Simulation summary

1. the gas-phase dissociative ionization e⁻ + MoCpMe(CO) → MoCp(CO)⁺ + CH3 + 2 e⁻: ωB97M-V//ωB97X-D3(BJ) (remark: not checked against measurements; a ground state's spin is unsure) thermodynamic threshold energy at 0 K 8.82 eV
2. polar Pca2₁ Hf0.5Zr0.5O2 containing Sc on 6.25% of cation sites together with compensating O-site vacancies on 1.56% of O sites, epitaxially strained to the (111) plane of the polar phase at +2% biaxial strain, in its own lowest-energy orientation, single Hf15Zr15Sc2O63 SQS: r2SCAN+rVV10 (remark: not checked against measurements) energy referenced to the polar Pca21 film 0.0 meV per formula unit
3. Ni55W45, amorphous phase, non-spin-polarized, neighbour cutoff = sum of covalent radii + 0.45 Å: DFT (r2SCAN) (remark: a learned potential made the glass) mean number of Ni neighbours of Ni 5.26, mean number of tungsten atoms coordinating each nickel atom 6.31, mean number of nickel atoms coordinating each tungsten atom 7.71, mean number of W neighbours of W 6.52
4. gaseous OsMe4, name: tetramethylosmium: ωB97M-V//ωB97X-D3(BJ) 2S+1 (ground state) 1
5. C–H bond cleavage in adsorbed 1,3-cyclohexadiene to give cyclo[CH2CHCHCHCHCH]* and H* on Mo(111), chd: 1,3-cyclohexadiene: harmonic transition-state theory on RPBE//rev-vdW-DF2 log10 of the forward rate coefficient in s⁻¹ at 200 °C 10.5, log10 of the forward rate coefficient in s⁻¹ at 300 °C 11.0, log10 of the forward rate coefficient in s⁻¹ at 400 °C 11.3, log10 kb (s⁻¹ per site, unit coverages) at 300 °C 7.9, log10 of the fraction of gas-phase collisions with the surface that lead to reaction at 300 °C 0.0
6. beta-Si3N4 (P63/m), C on Si's site next to interstitial O, charge -1, spin 1/2, about C1 symmetry, nucleus: C with 1 O at 1.22 Å and 2 N at 1.42 to 1.43 Å, part of the defect, 3.2 Å from the atom with the most spin: r2SCAN on HSE06 geometries (remark: this charge is never the stable one; in a test radical the isotropic part was over 25% off the all-electron value) isotropic ¹³C hyperfine coupling constant -0.30 MHz, dipolar ¹³C hyperfine coupling constant T (A∥ = a_iso + 2T) 0.41 MHz
7. B-substituted GaN in the rocksalt structure (B cation-site fraction 2.08%), fully relaxed, single Ga47BN48 SQS: r2SCAN+rVV10 (remark: this method missed its lab check) ΔE vs. wurtzite (B4) 886.9 meV per formula unit
8. GaP (#216), stretched along [110], otherwise unconstrained: DFT (r2SCAN) strain energy at 15% tensile strain 155.8 meV/atom, strain energy at 17.5% tensile strain 200.7 meV/atom, strain energy at 20% tensile strain 247.8 meV/atom, strain energy at 22.5% tensile strain 296.3 meV/atom, strain energy at 25% tensile strain 345.0 meV/atom, strain energy at 27.5% tensile strain 393.0 meV/atom
9. clean AlN(10-10) slab, surface N atom (bonded to 3 Al, and to Hf of the adsorbate; 0.2 Å above the adsorbate-free surface's top heavy atom) beside the adsorbed product of the step Hf(NMe2)4 → Hf(NMe2)3* + NMe2*, coverage = 1.08/nm2: r2SCAN on r2SCAN+rVV10 geometries (remark: the product may have lower forms) initial-state Bader charge of N (no core hole) -2.21 e, N Bader charge (core-hole state, incl. hole charge) -1.68 e
10. Hf on Mo's site beside a vacancy of S in free-standing monolayer 2H-MoS2: rev-vdW-DF2 (remark: such values missed their lab check) (2-/-) thermodynamic transition level above the valence band edge 1.63 eV, (2-/-) thermodynamic transition level below the conduction band edge 0.10 eV, charge-state transition energy E(-1/-2) on the absolute vacuum scale -4.53 eV
11. gas-phase reaction Hf(OtBu)4 + H2S → Hf(OtBu)3(SH) + tBuOH: r2SCAN-D4//PBE0-D3(BJ) (remark: not checked against measurements; the saddle lies below the separated products; the barrier from the reactants' complex may be much higher) ΔH^‡ at 298 K for one step, referenced to isolated reactants -6.0 kJ/mol
12. the gas-phase reaction ZnMe(nBu) → ZnMe + nBu: ωB97M-V//PBE0-D3(BJ) (remark: this method missed its lab check) BDE at 298 K 286.3 kJ/mol, Gibbs free energy of reaction at 298 K and 1 bar 238 kJ/mol, Gibbs free energy of reaction at 500 K and 1 bar 203 kJ/mol, Gibbs free energy of reaction at 700 K and 1 bar 168 kJ/mol
13. an isolated pair of neutral N and Cd atoms, lowest electronic state found: scalar-relativistic r2SCAN ΔE from the lowest to the next-lowest electronic configuration found at R = 1.1 Å 0.70 eV, ΔE from the lowest to the next-lowest electronic configuration found at R = 1.2 Å 0.78 eV, ΔE from the lowest to the next-lowest electronic configuration found at R = 1.3 Å 0.99 eV, ΔE from the lowest to the next-lowest electronic configuration found at R = 1.6 Å 0.59 eV, ΔE from the lowest to the next-lowest electronic configuration found at R = 1.8 Å 0.15 eV, ΔE from the lowest to the next-lowest electronic configuration found at R = 2 Å 0.70 eV
14. methylated a-SiO2 (SiOCH model) with 2.8 Si-CH3 and 1.4 OH per nm², reaction benzaldehyde → C7H6O(CH3)* (in which the surface's Si-C bond parts, with what it took from the surface in brackets), lateral cell area 1.45 nm², under 10 Pa of gas: transition-state theory on HSE06-D3(BJ)//r2SCAN+rVV10 (remark: r2SCAN+rVV10 missed its lab check on sticking probabilities; a lower, reacted state exists; one patch of a glass that a learned potential made; the slab may have a lower form; with estimated vibrations) decadic logarithm of the rate coefficient in s⁻¹ for reaction out of the adsorbed state at 250 °C -17.8
15. a 5-atom Mo cluster on hydroxylated monoclinic HfO2(-111), with 2.3 terminal OH and 2.3 bridging OH per nm², unreacted with the surface: rev-vdW-DF2 (remark: the same calculation in r2SCAN+rVV10 missed its lab check; rests on an intact structure that is metastable against reacting with the surface; the flat form isn't level) energy of the heaped or upright form less the flat-lying form -0.89 eV
16. sinoite (Si2N2O), V_O-V_O pair, charge +1, spin 1/2, about Cs symmetry, nucleus: O with 2 Si at 1.63 to 1.64 Å, 3.61 Å from the atom with the most spin, mean of 2 alike: r2SCAN on HSE06 geometries (remark: this charge is never the stable one) ¹⁷O quadrupolar coupling constant CQ -5.35 MHz, net unpaired spin inside the atomic Voronoi polyhedron 0.003 electrons
17. clean cobalt (0001) surface, ordered monolayer of the phosphonic acid C12H27O3P (R-PO(OH)2 → RPO3H* + ½ H2, R = dodecyl), coverage 4.76 molecules nm⁻², 1 per surface cell: rev-vdW-DF2 number of tail bonds in the gauche conformation 0 per cell, mean number of adsorbate–substrate bonds 3 per molecule, average O–Co bond length (molecule–surface) 2.15 Å
18. gaseous TiF3(PH3), name: trifluoro(phosphine)titanium: ωB97M-V//ωB97X-D3(BJ) (remark: not checked against measurements) IE_ad 7.48 eV
19. RuCp2 adsorbed on a free monolayer of WSe2, non-dissociative adsorption, θ = 0.66 nm⁻²: rev-vdW-DF2//r2SCAN+rVV10 (remark: not checked against measurements) energy of adsorption, negative when adsorption is favorable -0.42 eV
20. gaseous ReBr5, name: rhenium pentabromide: r2SCAN-D4//ωB97X-D3(BJ) (remark: not checked against measurements) vertical ionization energy 8.51 eV, IE_ad 8.68 eV, vertical first electron affinity 3.08 eV, adiabatic EA 3.60 eV, vertical electron detachment energy of the anion 3.93 eV
21. amorphous multicomponent oxide with In, Ga and Zn cations in a mole ratio of 3:1:2, O atom (bonded to 2 In and 1 Ga; to 3 In and 1 Ga without the defect; 3.12 Å from the defect) at an O vacancy (charge 0; the missing O was bonded to 2 In, 1 Ga and 1 Zn; nearest metals In at 1.5 Å, In at 1.7 Å, Ga at 2.3 Å, Zn at 2.9 Å and Ga at 3.4 Å): LAK on r2SCAN geometries (remark: such values missed their lab check; a learned potential made the glass; includes a lasting rearrangement of the glass) NQCC C_Q for ¹⁷O -3.64 MHz
22. gas-phase ion-pair formation e⁻ + CuCl(NCMe) → CuCl⁻ + MeCN⁺ + e⁻, NCMe: acetonitrile: ωB97M-V//ωB97X-D3(BJ) (remark: not checked against measurements; unsure, as CCSD(T) disagrees) thermodynamic threshold energy at 0 K 12.27 eV
23. the gas-phase dissociative ionization e⁻ + BMe2(OEt) → BMe2 + OEt⁺ (rearranged) + 2 e⁻: PBE0-D3(BJ)//ωB97X-D3(BJ) (remark: not checked against measurements) thermodynamic threshold energy at 0 K 11.97 eV
24. NiSi2 (Fm-3m), free-standing 1.79 nm thick (100) film, 13 atomic layers, both faces Si-terminated: PBEsol on rescaled r2SCAN geometries (remark: this method missed its lab check on elements' work functions) WF 4.81 eV
25. gas-phase dissociative electron attachment e⁻ + PH2(OiPr) → PH2 + OiPr⁻: ωB97M-V//ωB97X-D3(BJ) (remark: not checked against measurements) thermodynamic threshold energy at 0 K 1.71 eV
26. a parallel bilayer of SnSe2 on ZrSe2 in AbC CaB stacking, sites lettered from the bottom, anions in capitals, strained to a common lattice: HSE06-D3(BJ) on r2SCAN+rVV10 geometries (remark: not checked against measurements; sensitive to the layer spacing, which this method didn't relax) stacking energy relative to AbC AbC 138.76 meV per unit cell
27. Sn on B's site beside Cl on N's site in free-standing monolayer h-BN: dielectric-dependent range-separated hybrid r2SCAN (remark: the conduction band edge is a weakly bound state; such values missed their lab check) (0/+) thermodynamic transition level below the conduction band edge 5.29 eV, (-/0) thermodynamic transition level below the conduction band edge 2.84 eV
28. thermal ALD of Rh on Rh(111) from Rh(MeCp)(chd), then HI, then H2, doses: 10 Pa for 2 s then 100 Pa for 10 s then 100 Pa for 10 s, with 5 s purges, chd: 1,3-cyclohexadiene: a mean-field microkinetic model on r2SCAN+rVV10//rev-vdW-DF2 (worse than guessing on published processes) (remark: this model missed its lab check; the model has no sink for the precursor's carbon, so any that stays limits growth; no sign that the precursor is stable; the slab's lower magnetic state isn't used) high-temperature end of the ALD window for a scan from 50 to 400 °C 400 °C
29. the gas-phase dissociative electron attachment e⁻ + HfCl(OEt) → Hf(OEt) + Cl⁻: r2SCAN-D4//ωB97X-D3(BJ) (remark: not checked against measurements; the spin-orbit correction may lower a closed shell slightly too much) thermodynamic threshold energy at 0 K 1.71 eV
30. pseudomorphic Zn on Hf(0001): DFT (PBEsol) (remark: the same calculation in r2SCAN+rVV10 missed its lab check on wetting) energy cost per film atom of growing monolayer 1 from strain-free bulk metal (negative when wetting is favoured) -0.22 eV, film growth energy per atom for monolayer 2, referenced to the relaxed bulk metal 0.01 eV, film growth energy per atom for monolayer 3, referenced to the relaxed bulk metal 0.03 eV, first-monolayer wetting energy per unit area relative to the bulk metal (negative = wetting) -0.41 J m⁻², −E_ads per atom for the first monolayer, relative to free atoms (positive = bound) 1.80 eV, energy per atom to bury the first monolayer beneath the top substrate layer 0.40 eV
31. Re substituting for W in amorphous W2N, averaged over the different sites: PBEsol on r2SCAN geometries (remark: not checked against measurements; a learned potential made the glass) ΔE_sub, reference: bulk Re, bulk W 0.04 eV
32. clean TiN(100) slab, N atom (bonded to 2 C and Ta; N-C 1.44 Å, N-Ta 2.06 Å) of intact adsorbed Ta(NMe2)5, coverage = 0.86/nm2: r2SCAN ΔSCF on r2SCAN+rVV10 geometries (remark: its lab check passed, but had no case like this; the hole is probably overscreened in this small cell; a charge-transfer final state, so the main line may lie higher) N 1s core-level binding energy relative to EF (calibrated against one experimental peak) 398.37 eV, EB(N 1s) − EB(substrate N 1s) 1.15 eV, final-state contribution to the N 1s core-level shift relative to the substrate peak 1.18 eV